Computed values

r²SCAN predicts that TiNiRhAu (space group Pmmm, no. 47) has a density of states at the Fermi level with spin-orbit coupling of 0.15 per eV per atom.
r²SCAN predicts that Ba₃Pd₂Sn₇ (space group Cmmm, no. 65) has a density of states at the Fermi level with spin-orbit coupling of 0.53 per eV per atom.
r²SCAN gives Mo₁₂PtGe₃ (space group Pmmm, no. 47) a density of states at the Fermi level with spin-orbit coupling of 0.45 per eV per atom.
r²SCAN gives BaAu2GaSn (space group I-4m2) a density of states at the Fermi level with spin-orbit coupling of 0.44 per eV per atom.
r²SCAN predicts that Co₃RuIr₃ (space group P6₃/m, no. 176) has a density of states at the Fermi level with spin-orbit coupling of 1.01 per eV per atom and an E_coh (SOC) of 5.52 eV per atom.
r²SCAN predicts that TaMn3Rh4 (space group P4/mmm) has a density of states at the Fermi level with spin-orbit coupling of 0.21 per eV per atom and an E_coh (SOC) of 5.35 eV per atom.
r²SCAN predicts that Sc₂PtAu (space group Pmc2₁, no. 26) has a density of states at the Fermi level with spin-orbit coupling of 0.66 per eV per atom.
r²SCAN predicts that Ba₆PtAu₂In (space group R3, no. 146) has a density of states at the Fermi level with spin-orbit coupling of 0.74 per eV per atom.
r²SCAN predicts that Hf₄CuC₃ (space group P6₃/mmc, no. 194) has a density of states at the Fermi level with spin-orbit coupling of 0.36 per eV per atom and an E_coh (SOC) of 7.16 eV per atom.
r²SCAN gives Ta₂Co₂Al (space group P4/mbm, no. 127) a density of states at the Fermi level with spin-orbit coupling of 0.34 per eV per atom and an E_coh (SOC) of 5.82 eV per atom.
r2SCAN+rVV10 predicts that La3GaSb (space group P21/m) has a density of states at the Fermi level with spin-orbit coupling of 0.46 per eV per atom.
r²SCAN gives Mg₂InSn₂ (space group P4/mbm, no. 127) a density of states at the Fermi level with spin-orbit coupling of 0.28 per eV per atom.
r²SCAN gives La₂Au₃Zn₄Al (space group P4̄m2, no. 115) a density of states at the Fermi level with spin-orbit coupling of 0.58 per eV per atom.
r²SCAN predicts that BaPdSn (space group P2₁/c, no. 14) has a density of states at the Fermi level with spin-orbit coupling of 0.23 per eV per atom.
r²SCAN predicts that RhAuGa4 (space group Imma) has a density of states at the Fermi level with spin-orbit coupling of 0.34 per eV per atom.
r²SCAN predicts that Y₂Ru₂Sn (space group Immm, no. 71) has a density of states at the Fermi level with spin-orbit coupling of 0.67 per eV per atom.
r²SCAN predicts that BaAu₆Al (space group R3̄m, no. 166) has a density of states at the Fermi level with spin-orbit coupling of 0.23 per eV per atom.
r²SCAN gives HfMnP (space group Pnma, no. 62) a density of states at the Fermi level with spin-orbit coupling of 0.22 per eV per atom and an E_coh (SOC) of 5.26 eV per atom.
r²SCAN gives Sc₄PtCu₂Al (space group R3̄m, no. 166) a density of states at the Fermi level with spin-orbit coupling of 0.70 per eV per atom and an E_coh (SOC) of 4.69 eV per atom.
r²SCAN predicts that MnRuIr₂ (space group P4/mmm, no. 123) has a density of states at the Fermi level with spin-orbit coupling of 0.82 per eV per atom and an E_coh (SOC) of 5.70 eV per atom.
r²SCAN predicts that MgPtAuIn (space group F-43m) has a density of states at the Fermi level with spin-orbit coupling of 0.29 per eV per atom.
r2SCAN+rVV10 gives SnBiP (space group C2/m, no. 12) a density of states at the Fermi level with spin-orbit coupling of 0.38 per eV per atom.
r²SCAN predicts that YHf₃Ir₂ (space group Pmc2₁, no. 26) has a density of states at the Fermi level with spin-orbit coupling of 0.76 per eV per atom and an E_coh (SOC) of 6.64 eV per atom.
r2SCAN+rVV10 predicts that TlBiSeS (space group R3m, no. 160) has a density of states at the Fermi level with spin-orbit coupling of 0.00 per eV per atom.